tetragonal BaCaTi2O6 (space group P4mm, tetragonal); SCAN (remark: doubtful); average electron effective mass 0.64 m0